Calculated properties

When VIr5 [Cmmm, #65] is calculated with vdW-DF2 (remark: doubtful: it includes the strain energy of another functional's geometry), the formation energy is -0.18 eV/atom. When MgAuZn2 [I-4m2, #119] is calculated with r²SCAN, the formation energy is -0.25 eV/atom. When RhPdGa [I4mm, #107] is calculated with HSE (remark: doubtful: it includes the strain energy of another functional's geometry), the formation energy is -0.64 eV/atom. When ordered Cd0.8Zn0.2S [I-4, #82] is calculated with GGA-PBEsol, the formation energy is -0.65 eV/atom.